Simulation summary

crystal  case  theory  remark  principal ²⁹Si hyperfine value (smallest in size) [MHz]  principal ²⁹Si hyperfine value (middle in size) [MHz]  principal ²⁹Si hyperfine value (largest in size) [MHz]
Si-I  substitutional Ge atom paired with H in an interstitial position (Ge_Si–H_i), charge 0, spin 1/2, about C3v symmetry, nucleus: Si with 4 Si at 2.34 to 2.36 Å, 5.66 Å from the atom with the most spin, mean of 3 alike  HSE06  this charge is never the stable one; probably depends on the cell's size; the isotropic part lacks core polarization  -29.1  -29.6  -32.4